Computed values

We ran r2SCAN+rVV10 on Ag2PbNpBr8 (P-1) and found that its DOS effective mass m_d* of the conduction band is 9.1 m_e, its effective conduction band density of states (300 K) is 6.9e+20 cm⁻³, its spacing of the two lowest conduction bands in the spin channel of the CBM is 0.01 eV, its energy of the opposite-spin conduction band minimum above the CBM is 0.63 eV, its m_h is 1.2 m_e and its density of states effective mass of holes is 1.2 m_e.
We ran r2SCAN+U on columbite-type NiV₂O₆ (Pbcn) and found that its spontaneous magnetization is 0.26 T.
When La2PdAgSb4 (P-4m2) is calculated with r2SCAN+rVV10, the dip position in the reflection spectrum is 670 nm and the reflectivity at the bottom of the spectral dip is 40 %.
When monoclinic Hf₃Cu₄Zn₂ (C2/m) is calculated with DFT (r2SCAN), the number of electrons in occupied 5d states per Hf atom is 3.5, the centroid of the occupied Hf 5d PDOS (E_F = 0) is -2.39 eV, the number of electrons in occupied 3d states per Cu atom is 9.7, the centroid of the occupied Cu 3d PDOS (E_F = 0) is -3.47 eV, the number of electrons in occupied 3d states per Zn atom is 9.9 and the centroid of the occupied Zn 3d PDOS (E_F = 0) is -7.55 eV.
When monoclinic Eu₂Cl₅ (C2/c) is calculated with hybrid DFT (HSE06), the calculated direct band gap is 0.16 eV.
We ran DFT (r2SCAN) on orthorhombic UNiRuPt (Pmmm) and found that its electric field gradient V_zz at Ni is -4.09 ×10²¹ V/m², its EFG asymmetry parameter η at the Ni site is 0.66, its absolute value of eQV_zz/h at the nickel nucleus is 16.0 MHz, its highest ν_NQR(Ni) is 8.58 MHz, its electric field gradient V_zz at Ru is -11.2 ×10²¹ V/m² and its EFG asymmetry parameter η at the Ru site is 0.34.
When monoclinic Sc₃AuN (C2/c) is calculated with DFT (r2SCAN), the DOS(E_F) is 0.73 per eV per atom.
We ran DFT (r2SCAN) on γ0-Li₂MgSiO₄ and found that its number of electrons in occupied 3p states per Si atom is 0.9, its centroid of the occupied Si 3p PDOS (E_VBM = 0) is -3.47 eV, its number of electrons in occupied 2p states per O atom is 5.3 and its centroid of the occupied O 2p PDOS (E_VBM = 0) is -1.89 eV.
We ran DFT (r2SCAN) on Na3TiF8 (Cmcm) and found that its DOS effective mass m_d* of the conduction band is 31 m_e, its effective conduction band density of states (300 K) is 4.4e+21 cm⁻³, its spacing of the two lowest conduction bands in the spin channel of the CBM is 2.69 eV, its m_h is 22 m_e, its density of states effective mass of holes is 20 m_e and its N_V (300 K) is 2.3e+21 cm⁻³.
We ran DFT (r2SCAN) on hexagonal Sc₈Te (P6̄2m) and found that its ε_2^inter(0.5 eV) is 22, its ε_2^inter(0.75 eV) is 17, its ε_2^inter(1 eV) is 24, its ε_2^inter(1.25 eV) is 25, its ε_2^inter(1.5 eV) is 24 and its ε_2^inter(2 eV) is 21.
We ran DFT (r2SCAN) on BiCuNiS3 (P212121) and found that its K/μ is 2.45, its longitudinal acoustic velocity is 3.90 km s⁻¹, its shear-wave speed c_s is 2.01 km s⁻¹, its Debye-averaged speed of sound is 2.25 km s⁻¹, its Debye temperature is 250 K and its κ_min is 0.62 W m-1 K-1.
When orthorhombic AgBiSBr₂ (Cmcm) is calculated with r2SCAN+rVV10, the mean Ag Bader volume is 20.0 Å3, the mean Bi Bader volume is 22.7 Å3, the mean S Bader volume is 25.8 Å3 and the mean Br Bader volume is 30.3 Å3.
We ran DFT (r2SCAN) on trigonal Mg₂Pd₃Sn (P3̄m1) and found that its DOS at the Fermi level (SOC included) is 0.33 per eV per atom.
We ran r2SCAN+rVV10 on C8H8BrN3O2S (P-1) and found that its m_e* at 26° from a is 5.2 m_e, its m_e* at 20° from [111] is 9.4 m_e and its m_e* at 21° from [111̄] is 17 m_e.
We ran DFT (r2SCAN) on cubic SrCaB₁₂ (Fm3̄m) and found that its interband absorption edge is 2.38 eV, its percentage of solar radiation absorbed by an opaque slab is 72 %, its T_vis of a 10 nm film is 69 % and its mean ε2 over 800–2500 nm (interband only, no Drude term) is 0.01.
We ran DFT (r2SCAN) on tetragonal LaMgAgGe₂ (I4̄m2) and found that its bare Drude plasma energy is 3.74 eV, its lowest of the three principal unscreened plasma energies is 3.24 eV, its lowest bulk plasmon energy is 13.54 eV, its percentage of solar radiation absorbed by an opaque slab is 49 %, its T_vis of a 10 nm film is 24 % and its width of the hyperbolic region is 0.00 eV.